4H-SiC in P63mc, Be on Si's site next to P on Si's site, 4H polytype, charge 0, spin 1/2, on the hexagonal site of Si and the quasi-cubic site of Si, about C1 symmetry, nucleus: P with 4 C at 1.78 to 1.84 Å, part of the defect, 4.51 Å from the atom with the most spin
functional: hybrid DFT (HSE06)
remark: the isotropic part lacks core polarization
³¹P principal hyperfine coupling constant (smallest in magnitude): -0.72 MHz
³¹P A-tensor principal component of second-largest magnitude: -1.16 MHz
³¹P A-tensor principal component of greatest magnitude: 2.23 MHz

decomposition of adsorbed cyclo[C(CH3)(SiI)CHCHCHCH] into the adsorbates cyclo[C(CH3)(Si)CHCHCHCH] and I on ScSi(010) terminated by Sc and Si (unit cell with c < a < b)
functional: rev-vdW-DF2
remark: not checked against measurements
energy change of the surface reaction, each species adsorbed on its own: -2.49 eV

zinc-blende AlAs in F-43m, #216, manganese at an interstitial site
functional: DD-RSH-CAM
remark: this charge state isn't settled
nearest-neighbour Mn–As distance, charge state +2: 2.53 Å
nearest-neighbour Mn–As distance, charge state +1: 2.52 Å
nearest-neighbour Mn–As distance, charge state 0: 2.54 Å

the reaction Hf(CH3O)(MeCp)2(CH3)* + H* → Hf(CH3O)(MeCp)(CH3)* + MeCpH* on Si-terminated HfSi(210) (axes b < c < a), MeCpH: 1-methylcyclopentadiene
functional: rev-vdW-DF2
remark: this method puts whole depositions too far uphill
energy change of the surface reaction, each species adsorbed on its own: -0.56 eV

amorphous indium-gallium oxide (2:1 In:Ga), O atom (bonded to 2 In and 1 Ga; 2.57 Å from the defect) at interstitial H (charge -1; as H on metal; nearest metals In at 1.9 Å, In at 1.9 Å, Ga at 2.6 Å, In at 3.2 Å and Ga at 3.3 Å)
functional: LAK on r²SCAN geometries
remark: such values missed their lab check; a learned potential made the glass; usually not the lowest form at this charge; includes a lasting rearrangement of the glass
C_Q(¹⁷O): 4.75 MHz

Cl-modified monolayer MoS2 (8.6 Cl/nm²), recoil ejection of MoCl5 from the surface, entire MoCl5 fragment knocked perpendicularly away from the surface, initially held by 1 Mo–S bond with its Mo atom 1.66 Å lower than the highest atom, lateral cell area 1.40 nm², 0 K
functional: RPBE on r²SCAN geometries
remark: not checked against measurements
E_removal (neutral MoCl5 to infinite separation, unrelaxed): 0.70 eV

zinc-blende GaP in F-43m, Ga on P's site, charge +1, spin 3/2, about Td symmetry, nucleus: P with 4 Ga at 2.36 Å, 6.68 Å from the atom with the most spin, mean of 12 alike
functional: DD-PBE0 on HSE06 geometries
remark: the ground state is unsure; the isotropic part lacks core polarization
isotropic component of the phosphorus-31 hyperfine tensor: -0.39 MHz
axial hyperfine parameter b of phosphorus-31 (with A∥ = a + 2b): 0.48 MHz

the reaction MoO2(HBr)(NH)Br* → MoO2(NH)Br* + HBr* on Mo/N-terminated β-Mo2N(001)
functional: r²SCAN+rVV10//rev-vdW-DF2
remark: this method puts whole depositions too far uphill; the program warned about an electronic state
energy change of the surface reaction, each species adsorbed on its own: -0.15 eV

amorphous Ta2O5 with 4.7×10¹⁴ OH/cm², reaction O-H* + O-Hf(NEtMe)3* → (O)2Hf(NEtMe)2* + HNEtMe (later ligand exchange; following O-H* + Hf(NEtMe)4 → O-Hf(NEtMe)3* + HNEtMe; the grafted Hf is bonded to one O and one OH of the surface), A = 1.27 nm² per surface cell
functional: HSE06-D3(BJ)//r²SCAN+rVV10
remark: r2SCAN+rVV10 missed its lab check on barriers; may be largely strain; one patch of a glass that a learned potential made
forward barrier from an intermediate state: 0.08 eV
backward barrier from the adsorbed products: 1.29 eV
overall energy barrier including desorption (largest rise from any state to a later one): 0.92 eV

AA-stacked bilayer 1T-CdCl2, site letters run upward through the stack, cations lowercase and anions uppercase
functional: rev-vdW-DF2
remark: not checked against measurements
valence band edge referenced to the upper vacuum level: -8.100 eV
vacuum-aligned CBM (top-side vacuum reference): -4.474 eV

reaction Ru(dmbd)(CO)3* → Ru(CO)3* + dmbd* on Al-terminated RuAl(100) precovered with 1.9 CH3CH(CH2)CH3 per nm², 1.61 nm² cell, dmbd: 2,3-dimethylbutadiene
functional: harmonic transition-state theory on optB88-vdW//rev-vdW-DF2
remark: the same calculation in rev-vdW-DF2 missed its lab check on clean surfaces' barriers; DFT didn't follow the whole path; may be too fast, as any rise to the separated fragments isn't counted
log10 k_fwd (s⁻¹) at 200 °C: 9.1
log10 k_fwd (s⁻¹) at 300 °C: 9.9
log10 k_fwd (s⁻¹) at 400 °C: 10.4

short-circuited W(110)/wurtzite Ga0.67Sc0.33N(0001)/W(110) capacitor, 8 cation planes thick, ordered alloy with zigzag chains of the rarer cation, bcc W strained to fit the film, single domain, planes counted from the interface that the polarization points away from
functional: r²SCAN+rVV10
remark: not checked against measurements; an interface reacted
local density of states at the Fermi energy in cation plane 7: 0.014 per eV per cation
local density of states at the Fermi energy in cation plane 8: 0.069 per eV per cation

cubic O3Y2 in Ia-3, #206, silicon incorporated on the yttrium sublattice, yttrium site having 6 oxygen neighbours, mean distance 2.28 Å, excess of spin-up over spin-down worth 1 μB at charge 0 and 0 μB at charge -1, charge 0 relaxed to a metastable form
functional: DD-r²SCAN
remark: it has rearranged away from the named sites; one charge is never the lowest (negative U); the host also self-traps holes; such values missed their lab check
vertical optical emission energy, defect to valence band, charge -1 before capture: 3.09 eV
vertical photoionisation energy for hole release from charge state 0: 6.13 eV

wurtzite GaN with Zn on 37.5% of the cation sites and W on 12.5% of the cation sites, stress-free, one quasi-random Ga24Zn18W6N48 cell, single domain
functional: hybrid DFT (HSE06)
remark: not checked against measurements
piezoelectric stress coefficient e33: 0.57 C m⁻²
piezoelectric stress coefficient e31: -0.20 C m⁻²
piezoelectric stress coefficient e15: -0.11 C m⁻²
piezoelectric stress constant e31,f of a clamped thin film: -0.40 C m⁻²

SnSSe/SnS2 heterobilayer (SnSSe on top, Se-Sn-S from the bottom) with the top layer slid 7/12 of the long cell diagonal from AbC CaB stacking, strain-matched to a common lattice, stacking letters run upward with anion sites capitalized, AbC AbC falls at 1/3
functional: r²SCAN+rVV10
remark: not checked against measurements
ΔE_stack vs. AbC AbC: 16.45 meV per unit cell
interlayer separation measured between the facing planes of atoms: 3.247 Å
ΔV (top vacuum − bottom vacuum): -278.9 mV

tausonite (O3SrTi), platinum incorporated on the strontium sublattice, optimal growth conditions for doping, Pt at 0 eV and Sr at -6.15 eV on a chemical-potential scale where the pure elements are 0
functional: r²SCAN with HSE06 band edges
remark: not checked against measurements
defect formation energy at the valence band maximum (q = +5): -3.43 eV
defect formation energy at the valence band maximum (q = +3): -0.66 eV
defect formation energy at the valence band maximum (q = +2): -0.33 eV
defect formation energy at the valence band maximum (q = +1): 0.32 eV
defect formation energy at the valence band maximum (q = 0): 1.90 eV
defect formation energy at mid-gap: 1.90 eV